Calculated properties

Crystal & Case & Theory & Remark & Result \\
\hline
low-cristobalite SiO$_2$(101) with 4.9 single silanol groups per square nanometre & reaction Ge-O-H* + Hf(NMe2)4 → Ge-O-Hf(NMe2)3* + HNMe2 (next cycle's ligand exchange; following O-H* + GeCl4 → O-GeCl3* + HCl and then O-GeCl3* + H2O → O-GeCl2(OH)* + HCl and then O-GeCl2(OH)* + H2O → O-GeCl(OH)2* + HCl and then O-GeCl(OH)2* + H2O → O-Ge(OH)3* + HCl; the grafted Ge is bonded to one O of the surface), lateral cell area of 1.63 nm² & rev-vdW-DF2//r²SCAN+rVV10 & r2SCAN+rVV10 missed its lab check on barriers; a barrierless path may exist; a lower path may exist & activation energy with respect to the adsorbed reactant 0.26 eV; transition-state energy relative to the separated reactants -1.11 eV; activation energy of the reverse reaction starting from the adsorbed products 0.08 eV \\
amorphous HfO$_2$ with 6.7 OH/nm² & reaction OH* + ethanedithiol → C2H5S2* + H2O (ethanedithiol = 1,2-ethanedithiol), slab cell with a surface area of 1.19 nm² & HSE06-D3(BJ)//r²SCAN+rVV10 & r2SCAN+rVV10 missed its lab check on barriers; a lower path may exist; one patch of a glass that a learned potential made & energy barrier with respect to the adsorbed state 0.62 eV; transition-state energy relative to the separated reactants -0.76 eV \\
NH$_2$/NH-terminated β-Si$_3$N$_4$(0001) (6.0 and 6.0 nm⁻², respectively) & etch step (*N)2Si(OH)2 + HCOOH(g) → (*N)Si(OCHO)(OH)2 + *NH (HCOOH breaking the Si-N back bond; once the site has reacted with 1 H2O; the site also has a dative bond to *NH2), A = 1.50 nm² per surface cell & ωB97M-V//r²SCAN+rVV10 & r2SCAN+rVV10 missed its lab check on barriers & reaction barrier with respect to the adsorbed reactant 2.95 eV; transition-state energy relative to the separated reactants 2.27 eV; barrier height for the reverse reaction 3.23 eV \\
dimer-reconstructed Si(100)-(2×1) surface with each dimer atom capped by one Cl & etch step (*Si)2(*SiCl)GeCl + HCl(g) → (*Si)2GeCl2 + *SiHCl (HCl breaking the Ge-Si dimer bond; Ge in place of the reacting Si atom), A = 1.18 nm² per surface cell & HSE06-D3(BJ)//r²SCAN+rVV10 & r2SCAN+rVV10 missed its lab check on barriers; a lower path may exist & reaction barrier with respect to the adsorbed reactant 2.07 eV; transition-state energy relative to the separated reactants 1.87 eV; barrier height for the reverse reaction 1.59 eV \\
Si$_{0.5}$Ge$_{0.5}$(100)-2×1 with one H saturating the dangling bond of each dimer atom & etch step (*Ge)2(*GeH)Si(OH) + H2O(g) + H2O(g) → (*Ge)2Si(OH)2 + *GeH2 + H2O(g) (H2O breaking the Si-Ge dimer bond, with a second H2O as the proton's relay), central Si with r(Si–O) = 1.66 Å and r(Si–Ge) = 2.39, 2.39, 2.46 Å before reaction, scissile bond 2.46 Å, A$_{cell}$ = 1.22 nm² & HSE06-D3(BJ)//r²SCAN+rVV10 with a ωB97M-V cluster correction & r2SCAN+rVV10 missed its lab check on barriers; one random arrangement of the alloy & reaction barrier measured from the adsorbed initial state 1.03 eV; transition-state energy relative to the separated reactants 0.19 eV; reverse barrier height measured from the adsorbed product state 1.43 eV \\
pristine Mo(110) & reaction Hf(OtBu)4 → C16H35HfO4* + H* (by C-H scission; Hf(OtBu)4 = tetrakis(tert-butoxo)hafnium), slab cell with a surface area of 1.54 nm² & rev-vdW-DF2//r²SCAN+rVV10 & r2SCAN+rVV10 missed its lab check on barriers & energy barrier with respect to the adsorbed state 0.74 eV; transition-state energy relative to the separated reactants -1.87 eV \\